Calculated properties

DFT-PBEsol run on Zr4N4Cl3I, two-dimensional (2D) nanosheet (remark: doubtful) finished: valence band maximum below the vacuum level = 6.54 eV
DFT-PBEsol run on 2H-zinc monosulfide, (11-20) face, 9.5 Å thick film finished: valence band maximum below the vacuum level = 6.14 eV [measured: ZnS (phase not stated): ionisation energy 7.5 eV (photothreshold)]
PBE+D3(BJ) run on indium(II) telluride [P6_3/mmc], two-dimensional (2D) nanosheet, 1 monolayer finished: valence band maximum below the vacuum level = 5.46 eV
PBEsol+D3 run on stannic sulfide, two-dimensional (2D) nanosheet finished: valence band maximum below the vacuum level = 6.78 eV
r2SCAN+D3(BJ)-ATM run on Nb2Se3 [P21/m], (010) surface, 5.2 Å film finished: valence band maximum below the vacuum level = 4.84 eV
DFT-HSE06 run on KF, (110) film, about 11 Å thick, with Ag for the outermost K finished: valence band maximum below the vacuum level = 7.57 eV
DFT-PBEsol run on diniobium pentoxide, two-dimensional (2D) nanosheet finished: valence band maximum below the vacuum level = 9.31 eV
DFT-PBE run on Al3PAsSb [Cm], (010) face, 8.2 Å thick film finished: valence band maximum below the vacuum level = 5.17 eV
PBE+D3 run on InSb, (110) film, about 9 Å thick, with P for the outermost Sb finished: valence band maximum below the vacuum level = 4.87 eV
DFT (LDA) run on AlBN2, film, in (11-20) orientation,, ~7 Å slab cut parallel to {110} of the cubic parent structure, with Sc occupying the outermost Al sites finished: valence band maximum below the vacuum level = 3.41 eV
DFT-PBE run on Sr2PH [P3m1], (11-20) face, 8.8 Å thick film finished: valence band maximum below the vacuum level = 3.26 eV
DFT-PBEsol run on ordered Mg0.2Zn0.8O [I-4], (100) face, 10.8 Å thick film finished: valence band maximum below the vacuum level = 5.98 eV